When the reaction Al(acac)(CH3)2* → Al(CH3)2* + acac* on Mo(321) (acac: acetylacetonate) is calculated with r2SCAN+rVV10//rev-vdW-DF2 (remark: this method puts whole depositions too far uphill), the ΔE of reaction with adsorbates at infinite separation is 0.00 eV.
When the surface reaction CH₂CH_ads → C₂H₂_ads + H_ads on tetragonal MoSi₂(110) terminated by both Mo and Si atoms is calculated with r2SCAN+rVV10//rev-vdW-DF2 (remark: not checked against measurements), the ΔE of reaction with adsorbates at infinite separation is -0.46 eV.
When the reaction Si-H + HF → Si-F + H2 of one molecule with one Si-H bond in hydrogenated amorphous SiCN with 21 atomic percent hydrogen (simulated as Si₄₆N₃₂C₂₆H₂₈) (single site chosen for low TS energy, bond length: 1.49 Å, attacked Si coordination: 1 H + 1 N + 2 C, leaving H coordination: 1 Si) is calculated with r2SCAN+rVV10 (remark: this method missed its lab check on reaction energies; the glass is a bond-switching model; other bonds change too; this glass's gap and easiest reactions may be those of defects), the overall reaction energy from the separated molecule and glass to the reacted glass and gaseous by-product (negative if exothermic) is -1.64 eV.
When H₂O* + Cl* -> HCl* + OH* on Al/Ir-terminated IrAl (110) is calculated with r2SCAN+rVV10//rev-vdW-DF2 (remark: not checked against measurements), the ΔE of reaction with adsorbates at infinite separation is 0.84 eV.
When the reaction Al(CH3)2BrCl* → Al(CH3)2Cl* + Br* on Al-terminated Al3Ta(110) is calculated with optB88-vdW//rev-vdW-DF2 (remark: this method puts whole depositions too far uphill), the ΔE of reaction with adsorbates at infinite separation is -0.16 eV.
We ran optB88-vdW//rev-vdW-DF2 on cleavage of a bond to Cl in SiClN(C(CH₃)(NCH₃))(CH₃)* forming SiN(C(CH₃)(NCH₃))(CH₃)* and Cl* on NiSi(111) terminated by a mixed Ni/Si layer (remark: not checked against measurements) and found that its ΔE of reaction with adsorbates at infinite separation is -0.77 eV.
We ran RPBE//r2SCAN+rVV10 on the etch step *Hf + *OH + HF(g) + H2O(g) → *Hf-F + H2O(g) + H2O(g) (HF turning OH into H2O, with H2O as the proton's relay) on hydroxylated m-HfO₂(001) (7.6 bridging OH nm⁻²) (surface area of 1.06 nm² per cell) (remark: not checked against measurements; other bonds change too) and found that its overall reaction energy at the most favorable site found, separated reactants to separated products is -0.57 eV.
We ran r2SCAN+rVV10//rev-vdW-DF2 on the reaction Al(N(CH3)2)2(Cp)* → Al(N(CH3)2)(Cp)* + N(CH3)2* on Al/Co-terminated CoAl(110) (remark: this method puts whole depositions too far uphill; the program warned about an electronic state; the slab's lower magnetic state isn't used) and found that its ΔE of reaction with adsorbates at infinite separation is -0.07 eV.
When the etch step (*Si)2(*SiH)CH + F2(g) → (*Si)2CHF + *SiHF (F2 breaking the C-Si dimer bond; C in place of the reacting Si atom) on (2×1) Si(100) with one hydrogen atom chemisorbed on each atom of the surface dimers (simulation cell of 1.18 nm²) is calculated with HSE06-D3(BJ)//r2SCAN+rVV10 (remark: not checked against measurements; the product probably lies well above its usual form), the E(product) − E(separated reactants) is -6.18 eV.
We ran r2SCAN+rVV10 on the reaction Si-N + H2O → Si-OH + H-N of one molecule with one Si-N bond in hydrogenated amorphous SiCN with 39 atomic percent hydrogen (simulated as Si₃₆N₂₂C₂₈H₅₄) (for a single 1.75 Å bond selected for its low transition-state energy, attacked Si coordinated by 1 H and 3 N, leaving N by 3 Si at 113° and 122° to that bond) (remark: this method missed its lab check on reaction energies; the glass is a bond-switching model) and found that its ΔrE relative to the infinitely separated molecule and glass, negative if exoergic is -0.22 eV.
We ran rev-vdW-DF2 on the reaction Ru(EtCp)(dmpd)* → Ru(cyclo[C(CHCH3)CHCHCHCH])(dmpd)* + H* on Ru(0001) (dmpd: 2,4-dimethylpentadienyl) (remark: this method puts whole depositions too far uphill; an adsorbed state has a lower form, perhaps behind a barrier) and found that its ΔE of reaction with adsorbates at infinite separation is -2.78 eV.
When the reaction CHC* → CH* + C* on Ni(111) is calculated with rev-vdW-DF2 (remark: not checked against measurements), the ΔE of reaction with adsorbates at infinite separation is 0.44 eV.